Calculations on a (010) film of copper indium sulfide CuInS2 (≈8-Å-thick layer, indices in the ordered crystal's lattice basis) with BLYP yield a computed smallest direct gap of 0.746 eV.
With PBEsol+D3, we obtain for the (11-20) face of potassium sodium cadmium antimonide KNaCd2Sb2 in P-3m1 (7.2-Å-thick slab) (remark: doubtful: the gap is so narrow that the bands may be crossed or inverted) a computed smallest direct gap of 0.086 eV.
With HSE06 hybrid DFT, we obtain for Rb2KOCl(110) surface in Cmcm (3.9-Å-thick slab) a computed smallest direct gap of 1.739 eV.
With HSE06 hybrid DFT, we obtain for a (001) film of CsHg2GaSe4 (about 9 Å thick (on the ordered crystal's own axes)) a computed smallest direct gap of 2.683 eV.